DFT results

At the r²SCAN+U level, Ni$_{16}$Sn$_{15}$SiO$_{48}$ (space group R3, #146) shows a net spin moment of 0.0 Bohr magnetons per atom.
At the r2SCAN level, a (100)-oriented surface of ordered AlSb$_{0.5}$P$_{0.5}$ (space group P$\bar{4}$m2, #115) shows a surface energy σ of 0.7 J/m².